First-principles data

The C-Ga pair (C_{N}–Ga_{Al}) in wurtzite aluminum nitride (P63mc, no. 186) (charge 0, spin 1/2, about C1 symmetry, nucleus: Al with 3 N at 1.88 to 1.91 Å and 1 C at 1.94 Å, 1.94 Å from the atom with the most spin) was studied in DFT-HSE06 (remark: the isotropic part lacks core polarization), where its ²⁷Al isotropic hyperfine coupling constant equals -20.0 MHz and its axial part b of the aluminum-27 hyperfine interaction (A∥ = A_iso + 2b) equals 2.94 MHz.
Os at the Al position in alpha-aluminum oxide (charge +2, spin 3/2, about C3 symmetry, nucleus: Al with 6 O at 1.80 to 2.07 Å, 2.9 Å from the atom with the most spin, mean of 3 alike) was studied in r2SCAN on HSE06 geometries (remark: the isotropic part lacks core polarization), where its ²⁷Al isotropic hyperfine coupling constant equals 6.18 MHz and its axial part b of the aluminum-27 hyperfine interaction (A∥ = A_iso + 2b) equals 0.93 MHz.